Simulation summary

r2SCAN+rVV10 + harmonic transition-state theory on rescaled r2SCAN geometries and vibrations predicts that Br hopping between interstitial positions in titanium aluminide (TiAl) (space group P4/mmm) (along the fastest direction [001], p(Br$_{2}$) = 1 bar, assuming a dilute solution and no compound formation) (remark: not checked against measurements; run without spin, though r2SCAN would give the crystal moments) has a log₁₀[Φ/(atoms m⁻¹ s⁻¹)] at 100 °C of -56.7, a log₁₀[Φ/(atoms m⁻¹ s⁻¹)] at 400 °C of -23.5 and a log₁₀[Φ/(atoms m⁻¹ s⁻¹)] at 800 °C of -8.0. PBEsol + harmonic transition-state theory on rescaled r2SCAN geometries and vibrations predicts that Br hopping between interstitial positions in pentatitanium trisilicide (Ti$_{5}$Si$_{3}$) (space group P6$_{3}$/mcm) (along the fastest direction [001], p(Br$_{2}$) = 1 bar, assuming a dilute solution and no compound formation) (remark: not checked against measurements; one saddle of the network is mostly a move of host atoms, with an assumed prefactor; beyond the dilute limit, so only a formal value) has a log₁₀[Φ/(atoms m⁻¹ s⁻¹)] at 100 °C of -12.7 and a log₁₀[Φ/(atoms m⁻¹ s⁻¹)] at 400 °C of 0.2.